Computed values

r2SCAN+D3(BJ) gives a (11-20)-oriented trigonal Zn<sub>2</sub>CdS<sub>2</sub>Te surface in No. 156 (10.2-Å-thick slab) an ionization potential of 5.58 eV.

r2SCAN meta-GGA gives the neutral V<sub>Mn</sub> defect (11-fold site) in hexagonal Mn<sub>7</sub>P<sub>4</sub> in No. 187 (33-atom supercell) a density of states within about 0.4 eV of the Fermi level of 0.526 states/eV per atom, a spin polarisation near the Fermi level of -17.28 %, a net spin moment of the cell of 53.72 μB and a largest spin moment on one atom of 3.951 μB.

r2SCAN meta-GGA gives triclinic Sn<sub>2</sub>Hg<sub>2</sub>Ag<sub>4</sub>Se<sub>3</sub>S<sub>5</sub> in No. 1 a volume of 26.0 Å³ per atom.

DFT (PBEsol) gives triclinic Sb<sub>4</sub>In<sub>2</sub>Se<sub>7</sub>SCl<sub>2</sub> in No. 1 a mean electron mass of 0.20 electron masses.

HSE06 hybrid DFT gives In substituting for Pt in Pt2Si in I4/mmm (1 in 16) a substitution energy of 2.86 eV.

DFT (PBEsol) predicts that a (10-10)-oriented delafossite AlAgO<sub>2</sub> surface in No. 166 (4.2-Å-thick slab) has a surface energy of 2.34 J/m².

HSE06 hybrid DFT predicts that the Na<sub>Ca</sub> defect in hexagonal PdCaO<sub>3</sub> in No. 182 (1 in every 6 substituted) has a calculated widest gap near the Fermi level of 2.973 eV, a calculated gap between filled and empty levels of 0.000 eV, a net spin moment of the cell of 1 μB and a largest spin moment on one atom of 0.056 μB.

r2SCAN meta-GGA gives cubic Pb<sub>3</sub>CdS<sub>4</sub> in No. 221 (remark: doubtful: it includes the strain energy of another functional's geometry) an energy of formation of -0.65 eV per atom.

r2SCAN meta-GGA gives tetragonal Al<sub>2</sub>ZnTi<sub>3</sub> in No. 123 a density of states within about 0.2 eV of the Fermi level of 0.846 states/eV per atom.

r2SCAN meta-GGA gives a neutral Al vacancy in Sr5Ga2Al3Sn in P-6m2 (33-atom cell) a mean outward shift of the defect site's first shell of neighbours of 0.002 Å and a largest shift of a host atom of 0.263 Å.

HSE06 hybrid DFT predicts that a (10-10)-oriented hexagonal InZr<sub>3</sub> surface in No. 194 (10.8-Å-thick slab) (remark: doubtful: it includes the strain energy of another functional's geometry) has a surface energy of 1.83 J/m².

rVV10 predicts that a sheet of rhombohedral ZrSHBr in No. 160 (N = 2 layers) (remark: doubtful) has an electron affinity of 6.16 eV.

SevenNet-l3i5 (machine-learned potential) gives SrGaP in Pnma a bulk modulus of 46 GPa.

HSE06+D3(BJ) predicts that Pb substituting for In in InGeTe in R-3m (1 in 8) has a substitution energy of 1.29 eV.

HSEsol gives the Mn<sub>Al</sub> defect (next to 8 Al and 4 Ti) in r-Al<sub>2</sub>Ti (1 in every 16 substituted) a density of states within about 0.4 eV of the Fermi level of 0.343 states/eV per atom, a spin polarisation near the Fermi level of -4.49 %, a net spin moment of the cell of 3.114 μB and a largest spin moment on one atom of 3.784 μB.

DFT-LDA predicts that a sheet of monoclinic NiMg<sub>2</sub>Br<sub>6</sub> in No. 12 (N = 2 layers) has a net moment of 0.22 μB per atom.